O8ScTa2Tb (space group P2) was studied in r2SCAN, where its electronic permittivity equals 4.49, its lowest optical vibration at Γ equals 77 cm⁻¹, its highest vibration at Γ, with the longitudinal shift equals 826 cm⁻¹ and its mean frequency of the polar vibrations equals 135 cm⁻¹.
ordered PtGa0.5Al1.5 (space group Immm) was studied in r2SCAN+rVV10, where its volume equals 17.1 Å³/atom.